* Pt4Se3S3Te2, sheet: HSEsol (remark: doubtful: it includes the strain energy of another functional's geometry) mixing energy relative to isostructural Pt2Se3Te and Pt2S3Te sheets 1.634 meV per atom